DFT results

* Cl-terminated Ge(001)-(2×1) except at the reaction site, reaction Si3H8(g) → Si2H5* + SiH3* (dissociative adsorption) at the two atoms of one dimer (bare Ge and bare Ge), lateral cell area of 2.56 nm²: transition-state theory on r2SCAN+rVV10 (remark: this method missed its lab check on barriers; one fragment hasn't reached its own site) log k (base 10, s⁻¹) referenced to the adsorbed state, T = 300 °C 7.6, log k (base 10, s⁻¹) referenced to the adsorbed state, T = 400 °C 8.2, log k (base 10, s⁻¹) referenced to the adsorbed state, T = 500 °C 8.7
* hydroxylated α-cristobalite SiO2(101) (single silanols, 4.9 OH/nm²), reaction O-SiH2I* + N2O → O-SiHI(OH)* + N2 (oxidant's insertion; following O-H* + SiH2I2 → O-SiH2I* + HI; the grafted Si is bonded to one O of the surface), lateral cell size 1.63 nm²: transition-state theory on rev-vdW-DF2//r2SCAN+rVV10 (remark: not checked against measurements) decadic logarithm of the unimolecular rate constant (s⁻¹) for reaction of the adsorbed complex at 300 °C -2.1, decadic logarithm of the unimolecular rate constant (s⁻¹) for reaction of the adsorbed complex at 400 °C 0.1